PtNi5 in #123, with the lattice vectors of CoNi5 by PBEsol => lowest optical phonon at the zone centre (negative if imaginary) 93.87 cm⁻¹
Ag2ZnPbTe4 in #121 by PBEsol => lowest optical phonon at the zone centre (negative if imaginary) 32.38 cm⁻¹
GaB3Sb2As2 in #8 by SOGGA => lowest optical phonon at the zone centre (negative if imaginary) 30.25 cm⁻¹
AgCuZnSiSe4 in #82, +0.5% (100) biaxial strain by HSE12 => lowest optical phonon at the zone centre (negative if imaginary) 52.74 cm⁻¹
MnC2N2SeS in #8 by rVV10 (remark: not the ground state) => lowest optical phonon at the zone centre (negative if imaginary) 42.17 cm⁻¹
V2AlC MAX phase in #194, -3% [11-20] uniaxial strain, lateral dimensions fixed by PET-MAD-S 1.6 (machine-learned potential) => lowest optical phonon at the zone centre (negative if imaginary) 109.2 cm⁻¹
KIrS2 in #160 by r2SCAN => lowest optical phonon at the zone centre (negative if imaginary) 107.2 cm⁻¹, mean lattice thermal conductivity at 300 K 16.71 W/(m K), lattice thermal conductivity across the c axis at 300 K 23.29 W/(m K), lattice thermal conductivity along the c axis at 300 K 3.564 W/(m K), mean lattice thermal conductivity at 300 K with a single isotope of each element 17.13 W/(m K)
SrS3 in #41 by r2SCAN => lowest optical phonon at the zone centre (negative if imaginary) 32.10 cm⁻¹
NaYO2 in P63/mmc, +1% uniaxial strain along [11-20] by r2SCAN => lowest optical phonon at the zone centre (negative if imaginary) 33.75 cm⁻¹, mean electronic relative permittivity 3.335, long-wavelength refractive index (mean over directions) 1.826
Ca4AsPO in #107 by PET-OMat-S+D3(BJ) (machine-learned potential) => lowest optical phonon at the zone centre (negative if imaginary) 103.7 cm⁻¹, mean lattice thermal conductivity at 300 K 2.217 W/(m K), lattice thermal conductivity across the c axis at 300 K 2.501 W/(m K), lattice thermal conductivity along the c axis at 300 K 1.652 W/(m K), mean lattice thermal conductivity at 300 K with a single isotope of each element 2.230 W/(m K)
LN-type ZnTiO3 by r2SCAN => lowest optical phonon at the zone centre (negative if imaginary) 127.2 cm⁻¹, mean lattice thermal conductivity at 300 K 5.279 W/(m K), lattice thermal conductivity across the c axis at 300 K 5.109 W/(m K), lattice thermal conductivity along the c axis at 300 K 5.618 W/(m K), mean lattice thermal conductivity at 300 K with a single isotope of each element 5.317 W/(m K)
CdYAsSe in #160 by LDA => lowest optical phonon at the zone centre (negative if imaginary) 23.08 cm⁻¹
SrBe2P2 in #164 by r2SCAN => lowest optical phonon at the zone centre (negative if imaginary) 136.7 cm⁻¹, mean lattice thermal conductivity at 300 K 14.92 W/(m K), lattice thermal conductivity across the c axis at 300 K 17.37 W/(m K), mean lattice thermal conductivity at 300 K with a single isotope of each element 14.99 W/(m K)
ZnTeO4 in #13, P = 8 GPa by r2SCAN => lowest optical phonon at the zone centre (negative if imaginary) 136.5 cm⁻¹
ilmenite-type LiNbO3 in R-3, +1.5% shear strain between [1-100] and [11-20] by HISS => lowest optical phonon at the zone centre (negative if imaginary) 174.0 cm⁻¹
K2AlO2F in #164, with the lattice vectors of K2RhO2F by PET-OMat-S (machine-learned potential) => lowest optical phonon at the zone centre (negative if imaginary) 55.57 cm⁻¹
TiPtGa in #194 by PBEsol => lowest optical phonon at the zone centre (negative if imaginary) 88.42 cm⁻¹
Te in #148, P = 1.5 GPa by WC => lowest optical phonon at the zone centre (negative if imaginary) 62.26 cm⁻¹
Ga3Al2P3N2 in #160 by PET-OMAD-S (machine-learned potential) => lowest optical phonon at the zone centre (negative if imaginary) 58.87 cm⁻¹
B2AsSb in R3m, -3% uniaxial strain along [1-100] by PBEsol => lowest optical phonon at the zone centre (negative if imaginary) 107.9 cm⁻¹, mean lattice thermal conductivity at 300 K 296.1 W/(m K), lattice thermal conductivity across the c axis at 300 K 347.0 W/(m K), lattice thermal conductivity along the c axis at 300 K 194.2 W/(m K), mean lattice thermal conductivity at 300 K with a single isotope of each element 365.8 W/(m K)
Na2HgSiS2Se2 in #42 by r2SCAN => lowest optical phonon at the zone centre (negative if imaginary) 27.37 cm⁻¹
Mg3Au2Cu in #65 by HSEsol => lowest optical phonon at the zone centre (negative if imaginary) 42.93 cm⁻¹
IrCu in #99 by PET-OMat-S (machine-learned potential) => lowest optical phonon at the zone centre (negative if imaginary) 59.71 cm⁻¹
ordered Cd0.25Zn0.75Te in #115, +1.6% (001) biaxial strain by PBEsol => lowest optical phonon at the zone centre (negative if imaginary) 37.85 cm⁻¹